Computed values

crystal & case & method & remark & result \\
\hline
α-quartz silica & complex of silicon-site magnesium and silicon-site tin, charge -1, spin 1/2, about C1 symmetry, nucleus: Si with 4 O at 1.60 to 1.63 Å, 3.37 Å from the atom with the most spin & DD-PBE0 on HSE06 geometries & HSE06, which gave the structure, may spread the hole too far; the isotropic part lacks core polarization & A_iso(²⁹Si) 11.0 MHz; anisotropic ²⁹Si hyperfine constant b (A∥ = a + 2b) -1.54 MHz \\
In-Ga-Zn oxide (amorphous, 1:2:1 metal atomic ratio) & In atom (bonded to 4 O; to 5 O without the defect; 2.23 Å from the defect) at an O vacancy (charge 0; the missing O was bonded to 2 In and 1 Ga; nearest metals Zn at 1.5 Å, Ga at 1.8 Å, In at 2.2 Å, In at 2.4 Å and In at 3.7 Å) & LAK on r2SCAN geometries & such values missed their lab check, which had only other elements; a learned potential made the glass & ¹¹⁵In quadrupolar coupling constant C_Q -247 MHz \\
a single Pt adatom at an A step (with a square microfacet) of Rh(111) & - & transition-state theory on PBEsol & the same calculation in r2SCAN+rVV10 missed its lab check on barriers; the prefactor is assumed, and may be tenfold off & single-path rate of adatom descent at the step via atomic exchange at 25 °C 8400 s⁻¹; single-path rate of adatom descent at the step via atomic exchange at 100 °C 380000 s⁻¹; single-path rate of adatom descent at the step via atomic exchange at 250 °C 2.9e+07 s⁻¹; single-path rate of adatom descent at the step via atomic exchange at 400 °C 3.3e+08 s⁻¹ \\
Ru substituting for Si at the coincidence interface of Si-terminated CoSi2(111) with N-terminated WC-type TaN(0001) & one solute atom per 0.86 nm², matched at 7:12 surface cells, rotated by 10.9°, TaN strained by -2.2% and -2.2% & r²SCAN & not checked against measurements; an idealized interface, with no sites tried inside the TaN; a lower structure may exist; the clean interface may be only metastable & solute binding energy at the most stable site relative to a substitutional site in bulk CoSi₂, negative if bound -0.59 eV \\